First-principles data

Task: estimate the DFT (r2SCAN) result for ScMnCu4In2 (space group P4/mmm, no. 123).
Answer: absorption cross section per unit volume of a small sphere in water from 400 to 700 nm 18 μm²/μm³ and absorption cross section per unit volume of a small sphere in water from 700 to 1350 nm 5.1 μm²/μm³

Task: estimate the DFT (r2SCAN) result for AgPdIrF6 (space group P42nm).
Answer: volume 14 A^3/atom